Computed values

According to LAK on r²SCAN geometries, a Ga atom (bonded to 4 O; 3.01 Å from the defect) at an O vacancy (charge 0; the missing O was bonded to 2 In and 2 Zn; nearest metals In at 1.7 Å, Zn at 1.8 Å, In at 2.4 Å, Ga at 3.0 Å and Zn at 3.5 Å) in InGaZnO₄ with an amorphous structure (remark: such values missed their lab check; a learned potential made the glass; includes a lasting rearrangement of the glass; the sign means little, as η is near 1) has a ⁷¹Ga quadrupolar coupling constant C_Q of 7.4 MHz.
According to transition-state theory on RPBE//r²SCAN+rVV10, the reaction SiCl2(g) + H* → SiHCl2* (insertion in a surface bond) at a surface Si atom on hydrogen-passivated silicon (001) 2×1 surface with one buried C atom just under the reaction site (2.36 nm² cell) (remark: not checked against measurements) has a log rate (base 10, s⁻¹ per free site) with the gas at 1 Torr as the initial state, at 400 °C of -5.4, a log rate (base 10, s⁻¹ per free site) with the gas at 1 Torr as the initial state, at 600 °C of -3.8, a log rate (base 10, s⁻¹ per free site) with the gas at 1 Torr as the initial state, at 800 °C of -2.8 and a log rate (base 10, s⁻¹ per free site) with the gas at 1 Torr as the initial state, at 1000 °C of -2.1.
According to HSE06 + Boltzmann transport with a constant mean free path, V2P (Pnma) (r2SCAN structure, axes b < a < c) (remark: the same calculation in r2SCAN missed its lab check) has a weak-field ordinary Hall coefficient at 295 K with the magnetic field along the a axis of -1.29 ×10⁻¹⁰ m³/C, a low-field ordinary Hall constant at 295 K for a field applied along the b direction (positive if hole-like) of -1.49 ×10⁻¹⁰ m³/C, a low-field ordinary Hall coeff. (295 K, B ∥ c, n-type negative) of -2.42 ×10⁻¹⁰ m³/C and a low-field ordinary Hall constant at 295 K, averaged over field directions (positive if hole-like) of -1.73 ×10⁻¹⁰ m³/C.
At the DFT (PBEsol) level, interstitial O in Pt (Fm-3m) (in the lowest form on its migration path) (remark: this method missed its lab check) shows a relaxation volume ΔV_rel of 12.1 Å³.